First-principles data

Crystal & Case & Method & Remark & Core-level O 1s binding energy (from the vacuum level of the adsorbate-free surface, calibrated to one measured line) [eV] & Core-level O 1s binding-energy shift (relative to the substrate's own line) [eV] & Initial-state part of the O 1s shift (relative to the substrate's own line) [eV] & Final-state (screening) part of the O 1s shift (relative to the substrate's own line) [eV] \\
\hline
clean m-HfO2(-111) & O atom (bonded to C, and to Hf of the surface; O-C 1.19 Å, O-surface Hf 2.32 Å) of intact adsorbed CoCp(CO)2, areal coverage of 0.76 per square nanometer & r2SCAN ΔSCF on r2SCAN+rVV10 geometries & its lab check passed, but had no case like this & 538.19 & 2.71 & 2.17 & 0.54 \\